Computed values

With BEEF-vdW, we obtain for Ru(Rh) (next to 8 Mg and 4 Rh) in Mg2WRh3 [P4/mmm, #123] (site fraction 1/12) an electronic density of states near the Fermi level (within about 0.4 eV) of 0.757 states/eV per atom.

Calculations on V(Mn) (q = 0) in Mn2PdAu3 [Cmmm, #65] (periodic cell with 36 atoms) with r²SCAN+rVV10 yield an electronic density of states near the Fermi level (within about 0.4 eV) of 0.358 states/eV per atom, a degree of spin polarisation around EF of -1.34 %, a total magnetization of the cell of 4.564 μB and a largest local magnetic moment (spin contribution) of 4.413 μB.